{"formula": "Cl segregated to the Σ75 (3 4̄ 0)/(2 1̄1 10) asymmetric grain boundary (52.2°) in fcc Ir", "case": "lowest arrangement found, 3.61 solute atoms per nm²", "xc": "r²SCAN", "remark": "not checked against measurements; the solute changed the boundary's structure; a lower structure may exist", "mean segregation energy per solute atom from the most favorable site in bulk Ir, negative if bound [eV]": -3.79}